Simulation summary

amorphous WO3 with 4.1 OH per nm² (a model of tungsten's native oxide), carrying the product of O-H* + Mo(MeCp)(CO)2(NO) → O-Mo(CO)2(NO)* + MeCpH, H2 adsorbed, 1.46 nm² surface unit cell | transition-state theory on rev-vdW-DF2//r2SCAN+rVV10 (remark: not checked against measurements; includes a rearrangement of the surface; one patch of a glass that a learned potential made; the precursor's own reaction is doubtful) | log10 of the rate constant of molecular desorption in s⁻¹ (150 °C): 11.7 | log10 of the rate constant of molecular desorption in s⁻¹ (250 °C): 12.3 | log10 of the rate constant of molecular desorption in s⁻¹ (350 °C): 12.8 | log10 of the rate constant of molecular desorption in s⁻¹ (450 °C): 13.1
a-SiO₂ with a surface OH coverage of 4.1 per nm², TiBr4 adsorbed on a full inhibitor layer of (dimethylamino)trimethylsilane (bound by SiMe3(NMe2) + H* → SiC3H9* + C2H7N; 2.8 per nm²), less one molecule per cell,, 1.45 nm² surface unit cell | transition-state theory on ωB97M-V//r2SCAN+rVV10 (remark: not checked against measurements; one patch of a glass that a learned potential made; the slab has a lower form; with estimated vibrations) | log10 of the rate constant of molecular desorption in s⁻¹ (250 °C): 12.5